Computed values

r²SCAN molecular dynamics predicts that a recoiling P atom in InP in F-43m (bonded to 4 In, 144-atom cell at 0 K, kicked along [0.17 -1 0.01], 48° from pointing at a bonded neighbour, on a line that passes 1.7 Å from the In atom 4.6 Å ahead) (remark: not checked against measurements; from the kinematics of one head-on collision with a free atom) has a threshold H ion energy for any lasting displacement damage of 123 eV, a threshold He ion energy for any lasting displacement damage of 37.0 eV, a threshold B ion energy for any lasting displacement damage of 19.6 eV, a threshold F ion energy for any lasting displacement damage of 15.9 eV, a threshold Ar ion energy for any lasting displacement damage of 15.2 eV and a threshold As ion energy for any lasting displacement damage of 18.1 eV.